DFT results

SiBrCl(ads) → SiCl(ads) + Br(ads) on Si-terminated C54-phase TiSi2(111)
functional: optB88-vdW//rev-vdW-DF2
remark: not checked against measurements
energy change of the surface reaction, each species adsorbed on its own: 0.11 eV

loss of one H atom from adsorbed COH to the Mo(111) surface, leaving CO* and H*
functional: RPBE//rev-vdW-DF2
remark: not checked against measurements
energy change of the surface reaction, each species adsorbed on its own: -0.99 eV

the reaction CHCC(C)CC* → CCCC* + CHC* on Ru(10-11)
functional: RPBE//rev-vdW-DF2
remark: not checked against measurements
energy change of the surface reaction, each species adsorbed on its own: -0.31 eV

the reaction CH2NH2* → CHNH2* + H* on Co(0001)
functional: r2SCAN+rVV10//rev-vdW-DF2
remark: not checked against measurements
energy change of the surface reaction, each species adsorbed on its own: -0.02 eV

Al3O3N (amorphous), reaction Al-N + H2O → Al-OH + H-N of one molecule with one Al-N bond, reaction at Al having 2 Al–O and 2 Al–N bonds, cleaving a representative 1.89 Å bond to N that is 4-fold coordinated by Al at 95°, 105° and 127° to the cleaved bond
functional: rev-vdW-DF2 on r2SCAN+rVV10 geometries
remark: the same calculation in r2SCAN+rVV10 missed its lab check on reaction energies; a learned potential made the glass; other bonds change too; the search is unsure in glasses with a metal; the molecule falls apart with no barrier; the attacked bond doesn't fully break
net reaction energy E_rxn (reference: molecule in vacuum and empty glass matrix, negative values favorable): 0.63 eV

H-covered GaN(0001), with one In atom in the nearest like top site that isn't bonded to the site, reaction H* + H* → H2(g) (recombinative desorption) at two neighbouring top atoms (Ga-H and Ga-H), 75% H coverage of the top-layer atoms, lateral cell area 1.05 nm²
functional: rev-vdW-DF2//r2SCAN+rVV10
remark: not checked against measurements; a state may be no true minimum
ΔE_rxn (adsorbed products, before desorption): 2.09 eV
product desorption energy: 0.13 eV

the reaction Hf(NH)I2* → HfI2* + NH* on Hf/N-terminated HfN(100)
functional: r2SCAN+rVV10//rev-vdW-DF2
remark: this method puts whole depositions too far uphill; the program warned about an electronic state
energy change of the surface reaction, each species adsorbed on its own: 1.68 eV

O transfer from adsorbed O3 to the surface, leaving adsorbed O2, on Ir(111) already bearing 1.2 MeCp ligands per square nanometer, surface cell area 1.61 nm²
functional: rev-vdW-DF2
remark: not checked against measurements; an adsorbed state may be short-lived; it may split as it lands
energy change of the surface reaction, each species adsorbed on its own: -2.16 eV

elementary step Ni(CO)4* → Ni(CO)3* + CO* over (Ni,Si)-terminated NiSi(010) indexed with b < a < c
functional: r2SCAN+rVV10//rev-vdW-DF2
remark: this method puts whole depositions too far uphill
energy change of the surface reaction, each species adsorbed on its own: -0.78 eV

reaction Mo(N(CH3)2)(NH2)* → Mo(N(CH3)2)(NH)* + H* on Mo/N-terminated β-Mo2N(001)
functional: rev-vdW-DF2
remark: this method puts whole depositions too far uphill
energy change of the surface reaction, each species adsorbed on its own: -0.09 eV

bare (110) face of tungsten, reaction PhCOOH → C7H5O2* + H* (by O-H scission; PhCOOH = benzoic acid), 1.13 nm² supercell
functional: rev-vdW-DF2//r2SCAN+rVV10
remark: not checked against measurements
energy change from isolated reactants to adsorbed products, surface annealed: -5.00 eV

CHCHO* → HCO* + CH* on Rh(211)
functional: rev-vdW-DF2
remark: not checked against measurements
energy change of the surface reaction, each species adsorbed on its own: -0.44 eV

surface decomposition of MoOCl4* to MoCl4* + O* on the Si termination of Mo5Si3(110)
functional: optB88-vdW//rev-vdW-DF2
remark: this method puts whole depositions too far uphill; a bond is so stretched that an adsorbate may be little more than its pieces
energy change of the surface reaction, each species adsorbed on its own: -1.02 eV

formation of cyclo[C(O)CH2CHCHCHCH2CH2CH]* and H* from cyclo[C(O)CH2CH2CHCHCH2CH2CH]* on the Cu(111) facet
functional: rev-vdW-DF2
remark: not checked against measurements
energy change of the surface reaction, each species adsorbed on its own: 0.34 eV

the reaction Al(CH3)2* + TiCl4* → Al(CH3)2Cl* + TiCl3* on Al-terminated γ-TiAl(110)
functional: r2SCAN+rVV10//rev-vdW-DF2
remark: this method puts whole depositions too far uphill; the energy of spin polarization is rev-vdW-DF2's; the slab's lower magnetic state isn't used
energy change of the surface reaction, each species adsorbed on its own: 0.07 eV

Si0.5Ge0.5(100)(2×1) at 1 ML H coverage (one H on each dimer atom), reaction Si-H* + Hf(NMe2)4 → Si-NMe2* + HfH(NMe2)3 (Hf(NMe2)4 = tetrakis(dimethylamido)hafnium), 1.22 nm² supercell
functional: rev-vdW-DF2//r2SCAN+rVV10
remark: not checked against measurements; one random arrangement of the alloy
overall energy change of reaction from isolated reactants to isolated products: 0.37 eV